{"formula": "orthorhombic SnSiO4", "sg": "#20", "xc": "optB88-vdW", "remark": "doubtful: it relaxed to a cell whose proportions differ from the given one's by over 8%", "cell volume per atom [Å³/atom]": 14.2}
{"formula": "wurtzite BeTe", "xc": "SCAN", "cell volume per atom [Å³/atom]": 22.4}
{"formula": "monoclinic Sn5Se4Te", "sg": "#12", "case": "at 0.5 GPa", "xc": "PBEsol", "cell volume per atom [Å³/atom]": 27.0}
{"formula": "CuZr", "sg": "Pm-3m", "case": "+1.5% biaxial strain in the (111) plane", "xc": "SevenNet-0 (machine-learned potential)", "cell volume per atom [Å³/atom]": 17.8}